Computed values

Task: estimate the G0W0@ωB97X-D3(BJ)//ωB97X-D3(BJ) result for gaseous StBu (name: tert-butanethiyl radical) (remark: not checked against measurements).
Answer: negative of the energy of occupied level 7 relative to vacuum, counted from the highest, degenerate levels grouped 13.5 eV, negative of the energy of occupied level 8 relative to vacuum, counted from the highest, degenerate levels grouped 14.2 eV, negative of the energy of occupied level 9 relative to vacuum, counted from the highest, degenerate levels grouped 15.5 eV, negative of the energy of occupied level 10 relative to vacuum, counted from the highest, degenerate levels grouped 15.6 eV, negative of the energy of occupied level 11 relative to vacuum, counted from the highest, degenerate levels grouped 17.9 eV and negative of the energy of occupied level 12 relative to vacuum, counted from the highest, degenerate levels grouped 21.2 eV

Task: estimate the G0W0@ωB97X-D3(BJ)//ωB97X-D3(BJ) result for gaseous WCl3Br2 (name: dibromotrichlorotungsten) (remark: not checked against measurements).
Answer: negative of the energy of occupied level 7 relative to vacuum, counted from the highest, degenerate levels grouped 11.7 eV, negative of the energy of occupied level 8 relative to vacuum, counted from the highest, degenerate levels grouped 12.5 eV, negative of the energy of occupied level 9 relative to vacuum, counted from the highest, degenerate levels grouped 13.0 eV, negative of the energy of occupied level 10 relative to vacuum, counted from the highest, degenerate levels grouped 13.3 eV, negative of the energy of occupied level 11 relative to vacuum, counted from the highest, degenerate levels grouped 13.5 eV and negative of the energy of occupied level 12 relative to vacuum, counted from the highest, degenerate levels grouped 13.8 eV